Computed values

Crystal & Functional & Reflectivity at 58.4 nm (TDDFT) [%] & Reflectivity at 30.4 nm (TDDFT) [%] & TDDFT absorption depth at 58.4 nm [nm] & TDDFT absorption depth at 30.4 nm [nm] \\
\hline
half-Heusler MgCuSb & LDA & 1.8 & 0.10 & 38.7 & 39.4 \\